Calculated properties

With r²SCAN+rVV10, we obtain for orthorhombic NpAgRbS3 in Cmcm, no. 63 an E_f of -1.44 eV atom⁻¹. Calculations on monoclinic C3H9SBr in P21/m, no. 11 with r²SCAN+rVV10 yield an E_f of -0.22 eV atom⁻¹. With DFT (r2SCAN), we obtain for tetragonal Al2CuNi5 in I4/mmm, no. 139 an E_f of -0.40 eV atom⁻¹. Calculations on beta-cesium lead iodide dibromide with r²SCAN+rVV10 yield an E_f of -1.37 eV atom⁻¹.